Calculated properties

## adsorbed SiH3 layer on the Si-terminated (021) surface of C49-phase TiSi2 (lattice constants a < c < b), 1.36 nm² surface supercell
optB88-vdW//rev-vdW-DF2 results
remark: not checked against measurements; the surface itself rearranges; at best metastable in rev-vdW-DF2
mean formation energy per adsorbate at 11.1 per nm², against SiH4(g) and H2(g): 0.32 eV

## an adlayer of CN on Mo(110), 1.12 nm² cell
rev-vdW-DF2 results
average formation energy per adsorbate at a coverage of 0.9 nm⁻², relative to gas-phase CH4, NH3 and H2: 0.44 eV
average formation energy per adsorbate at a coverage of 1.8 nm⁻², relative to gas-phase CH4, NH3 and H2: 0.37 eV
average formation energy per adsorbate at a coverage of 2.7 nm⁻², relative to gas-phase CH4, NH3 and H2: 0.45 eV
average formation energy per adsorbate at a coverage of 3.6 nm⁻², relative to gas-phase CH4, NH3 and H2: 0.47 eV
average formation energy per adsorbate at a coverage of 4.5 nm⁻², relative to gas-phase CH4, NH3 and H2: 0.56 eV
average formation energy per adsorbate at a coverage of 5.3 nm⁻², relative to gas-phase CH4, NH3 and H2: 0.64 eV

## NiSi(111) slab with Ni/Si termination and a CN adsorbate layer, 1.16 nm² surface supercell
optB88-vdW//rev-vdW-DF2 results
remark: not checked against measurements; the surface itself rearranges
average formation energy per adsorbate at a coverage of 8.6 nm⁻², relative to gas-phase CH4, NH3 and H2: 2.54 eV
average formation energy per adsorbate at a coverage of 10.4 nm⁻², relative to gas-phase CH4, NH3 and H2: 2.77 eV

## layer of adsorbed acetylacetonate ligands on the Co/Si-terminated CoSi2(110) surface, 1.21 nm² cell, acac: acetylacetonate
r2SCAN+rVV10//rev-vdW-DF2 results
remark: not checked against measurements
average formation energy per adsorbate at a coverage of 0.8 nm⁻², relative to gas-phase CH4, H2O and H2: 3.98 eV
average formation energy per adsorbate at a coverage of 1.6 nm⁻², relative to gas-phase CH4, H2O and H2: 3.88 eV
average formation energy per adsorbate at a coverage of 2.5 nm⁻², relative to gas-phase CH4, H2O and H2: 4.30 eV
average formation energy per adsorbate at a coverage of 3.3 nm⁻², relative to gas-phase CH4, H2O and H2: 4.68 eV
average formation energy per adsorbate at a coverage of 4.9 nm⁻², relative to gas-phase CH4, H2O and H2: 5.43 eV

## F adatom layer on the (0001) face of ruthenium, 1.02 nm² surface supercell
rev-vdW-DF2 results
average formation energy per adsorbate at a coverage of 1.0 nm⁻², relative to gas-phase F2: -3.10 eV
average formation energy per adsorbate at a coverage of 3.9 nm⁻², relative to gas-phase F2: -3.09 eV
average formation energy per adsorbate at a coverage of 5.9 nm⁻², relative to gas-phase F2: -3.09 eV
average formation energy per adsorbate at a coverage of 7.9 nm⁻², relative to gas-phase F2: -3.06 eV
average formation energy per adsorbate at a coverage of 9.8 nm⁻², relative to gas-phase F2: -2.99 eV
average formation energy per adsorbate at a coverage of 11.8 nm⁻², relative to gas-phase F2: -2.91 eV

## an adlayer of MoCp on Mo/N-terminated β-Mo2N(001), 1.62 nm² cell
optB88-vdW//rev-vdW-DF2 results
remark: not checked against measurements; lies above a mixture of thinner and denser layers in rev-vdW-DF2
E_form per adsorbate (mean, 1.2 nm⁻², reference states Mo(s), CH4(g), H2(g)): 4.95 eV
E_form per adsorbate (mean, 2.5 nm⁻², reference states Mo(s), CH4(g), H2(g)): 4.81 eV

## adlayer of dmap on Ni-terminated δ-Ni2Si(100) (axes b < a < c), 1.05 nm² cell, dmap: 1-dimethylamino-2-propoxide
rev-vdW-DF2 results
remark: not checked against measurements
⟨ΔEf⟩ per adsorbate at 1.0 nm⁻² vs. CH4(g), H2O(g), NH3(g), H2(g): 2.54 eV
⟨ΔEf⟩ per adsorbate at 1.9 nm⁻² vs. CH4(g), H2O(g), NH3(g), H2(g): 2.83 eV
⟨ΔEf⟩ per adsorbate at 2.9 nm⁻² vs. CH4(g), H2O(g), NH3(g), H2(g): 3.14 eV
⟨ΔEf⟩ per adsorbate at 3.8 nm⁻² vs. CH4(g), H2O(g), NH3(g), H2(g): 3.66 eV

## adsorbed layer of iodine atoms on the Si termination of hexagonal-phase MoSi2(10-11), 1.07 nm² surface supercell
r2SCAN+rVV10//rev-vdW-DF2 results
remark: not checked against measurements; the surface itself rearranges
average formation energy per adsorbate at a coverage of 7.5 nm⁻², relative to gas-phase I2: -1.22 eV
average formation energy per adsorbate at a coverage of 8.4 nm⁻², relative to gas-phase I2: -1.12 eV

## F adatom layer on the (111) face of nickel, 0.85 nm² surface supercell
rev-vdW-DF2 results
remark: not checked against measurements
average formation energy per adsorbate at a coverage of 1.2 nm⁻², relative to gas-phase F2: -2.94 eV
average formation energy per adsorbate at a coverage of 4.7 nm⁻², relative to gas-phase F2: -2.92 eV
average formation energy per adsorbate at a coverage of 7.1 nm⁻², relative to gas-phase F2: -2.85 eV
average formation energy per adsorbate at a coverage of 9.4 nm⁻², relative to gas-phase F2: -2.78 eV
average formation energy per adsorbate at a coverage of 11.8 nm⁻², relative to gas-phase F2: -2.67 eV
average formation energy per adsorbate at a coverage of 14.2 nm⁻², relative to gas-phase F2: -2.55 eV

## B adatom layer on the (211) face of iridium, 1.09 nm² surface supercell
RPBE//rev-vdW-DF2 results
remark: the surface itself rearranges
mean formation energy per adsorbate at 11.0 per nm², against BH3(g) and H2(g): -1.27 eV
mean formation energy per adsorbate at 20.1 per nm², against BH3(g) and H2(g): -1.10 eV

## CoAl(110) slab with Al/Co termination and an Al(CH3) adsorbate layer, 0.91 nm² surface supercell
r2SCAN+rVV10//rev-vdW-DF2 results
remark: not checked against measurements; the slab's lower magnetic state isn't used
E_form per adsorbate (mean, 8.8 nm⁻², reference states Al(s), CH4(g), H2(g)): -0.91 eV

## RuAl(110) slab with Al/Ru termination and a CHC adsorbate layer, 1.01 nm² surface supercell
RPBE//rev-vdW-DF2 results
remark: not checked against measurements
mean formation energy per adsorbate at 6.9 per nm², against CH4(g) and H2(g): 3.32 eV
mean formation energy per adsorbate at 7.9 per nm², against CH4(g) and H2(g): 3.52 eV

## an adlayer of acac on Al/Sc-terminated Al3Sc(111), 1.16 nm² cell, acac: acetylacetonate
r2SCAN+rVV10//rev-vdW-DF2 results
remark: not checked against measurements; may be too high, as it was run without spin
average formation energy per adsorbate at a coverage of 0.9 nm⁻², relative to gas-phase CH4, H2O and H2: 3.49 eV
average formation energy per adsorbate at a coverage of 1.7 nm⁻², relative to gas-phase CH4, H2O and H2: 3.48 eV
average formation energy per adsorbate at a coverage of 2.6 nm⁻², relative to gas-phase CH4, H2O and H2: 3.61 eV

## adlayer of Cp on Ru/Si-terminated CsCl-type RuSi(110), 1.7 nm² surface supercell
RPBE//rev-vdW-DF2 results
remark: not checked against measurements
mean formation energy per adsorbate at 4.1 per nm², against CH4(g) and H2(g): 7.47 eV
mean formation energy per adsorbate at 4.7 per nm², against CH4(g) and H2(g): 7.78 eV

## rhodium (211) surface with adsorbed SiF, 1.07 nm² surface supercell
optB88-vdW//rev-vdW-DF2 results
average formation energy per adsorbate at a coverage of 0.9 nm⁻², relative to gas-phase HF, SiH4 and H2: -3.77 eV
average formation energy per adsorbate at a coverage of 3.7 nm⁻², relative to gas-phase HF, SiH4 and H2: -3.62 eV
average formation energy per adsorbate at a coverage of 5.6 nm⁻², relative to gas-phase HF, SiH4 and H2: -3.38 eV
average formation energy per adsorbate at a coverage of 7.5 nm⁻², relative to gas-phase HF, SiH4 and H2: -3.28 eV
average formation energy per adsorbate at a coverage of 9.4 nm⁻², relative to gas-phase HF, SiH4 and H2: -3.14 eV
average formation energy per adsorbate at a coverage of 11.2 nm⁻², relative to gas-phase HF, SiH4 and H2: -2.96 eV

## an adlayer of NH on Al/Ir-terminated IrAl(110), 1.02 nm² cell
RPBE//rev-vdW-DF2 results
remark: not checked against measurements
mean formation energy per adsorbate at 1.0 per nm², against NH3(g) and H2(g): 0.40 eV
mean formation energy per adsorbate at 3.9 per nm², against NH3(g) and H2(g): 0.42 eV
mean formation energy per adsorbate at 5.9 per nm², against NH3(g) and H2(g): 0.39 eV
mean formation energy per adsorbate at 7.8 per nm², against NH3(g) and H2(g): 0.43 eV

## adsorbed (CH3)3CN on the Si-terminated (112) surface of tetragonal WSi2, 1.66 nm² surface supercell
r2SCAN+rVV10//rev-vdW-DF2 results
remark: not checked against measurements; the surface itself rearranges
average formation energy per adsorbate at a coverage of 3.6 nm⁻², relative to gas-phase CH4, NH3 and H2: 2.55 eV

## NiAl(110) slab with Al/Ni termination and a NH2 adsorbate layer, 0.94 nm² surface supercell
RPBE//rev-vdW-DF2 results
remark: not checked against measurements; the surface itself rearranges
mean formation energy per adsorbate at 10.7 per nm², against NH3(g) and H2(g): 0.24 eV
mean formation energy per adsorbate at 12.8 per nm², against NH3(g) and H2(g): 0.36 eV

## an adlayer of atomic Si on Co(0001), 0.85 nm² cell
optB88-vdW//rev-vdW-DF2 results
remark: not checked against measurements
mean formation energy per adsorbate at 1.2 per nm², against SiH4(g) and H2(g): -0.50 eV
mean formation energy per adsorbate at 11.8 per nm², against SiH4(g) and H2(g): -0.77 eV
mean formation energy per adsorbate at 14.1 per nm², against SiH4(g) and H2(g): -0.68 eV
mean formation energy per adsorbate at 18.8 per nm², against SiH4(g) and H2(g): -0.28 eV

## an adlayer of Cp on Pt(111), 1.29 nm² cell
rev-vdW-DF2 results
remark: not checked against measurements; at best metastable in rev-vdW-DF2; a forced packing, past saturation
mean formation energy per adsorbate at 3.9 per nm², against CH4(g) and H2(g): 5.13 eV